hexagonal RbLiS (space group P6_3/mmc), on the lattice of KLiS | DFT (PBE) | bulk modulus K: 38 GPa
cubic VFeSb (space group F-43m), on the lattice of NbFeSb | DFT (PBEsol) | bulk modulus K: 118 GPa
rhombohedral Bi2AlFeO6 (space group R3) | DFT (PBEsol) (remark: not the ground state) | bulk modulus K: 126 GPa
tetragonal SrAl2HfO6 (space group P4/mmm) | DFT (PBEsol) | bulk modulus K: 208 GPa
rhombohedral B6N5As (space group R32) | GFN1-xTB (tight binding) | bulk modulus K: 135 GPa
Ta2Mo4Co7 (space group R3m) | MACE-MPA-0 (machine-learned potential) | bulk modulus K: 220 GPa
IrPd3Si4 (space group Pm) | PET-OMat-S (machine-learned potential) | bulk modulus K: 159 GPa
tetragonal NaPdPSe4 (space group I4/mcm) | PET-OMAD-S (machine-learned potential) | bulk modulus K: 19 GPa